Simulation summary

Calculations on TiSi2C3 (P3m1) with LDA (remark: doubtful: it includes the strain energy of another functional's geometry) yield a ΔEf of -0.15 eV per atom.

With PBEsol, we obtain for AgAlSe2 (silver aluminium selenide) (Pmn21) a ΔEf of -0.48 eV per atom.

Calculations on Pt4Si (I4/m) with LAK yield a ΔEf of -0.24 eV per atom.

With SevenNet-l3i5 (machine-learned potential), we obtain for GaAl5NAs5 (P3m1) a ΔEf of -0.40 eV per atom.

With RPA@r²SCAN, we obtain for TiCoPtAl (I-4m2) a ΔEf of -0.76 eV per atom.

With TM, we obtain for Ag2CuSiTe4 (I-42m) (remark: doubtful: it includes the strain energy of another functional's geometry) a ΔEf of 0.05 eV per atom.

With r²SCAN+D3(BJ), we obtain for RbLi2BN2 (I4/mmm) (remark: doubtful: it includes the strain energy of another functional's geometry) a ΔEf of -0.85 eV per atom.

With r²SCAN+rVV10, we obtain for CaLaPdCu (Amm2) a ΔEf of -0.45 eV per atom.